First-principles data

When an O atom (bonded to 3 Ga; 3.33 Å from the defect) (the lower in shift of 2 such) at an O vacancy (charge +2; the missing O was bonded to 3 Ga; nearest metals Ga at 1.7 Å, Ga at 2.0 Å, Ga at 2.8 Å, Ga at 3.3 Å and Ga at 3.3 Å) in amorphous form of Ga2O3 is calculated with r²SCAN (remark: not checked against measurements; a learned potential made the glass; includes a lasting rearrangement of the glass; without the cell's charged background, about 0.2 eV higher per unit of positive charge; with the core hole its sign may differ), the initial-state oxygen 1s core-electron binding energy minus its mean value in the film without defects is 0.38 eV and the initial-state chemical shift of the O 1s XPS binding energy from the same atom's defect-free value is 0.22 eV.